Calculated properties

formula  space group  system  functional  theoretical band gap [eV]
Nb2IrCo3  R-3m  on the lattice of Zr2IrCo3  HSE06  0.00
Ga3BN4  P-43m  -  GLLB-SC  3.95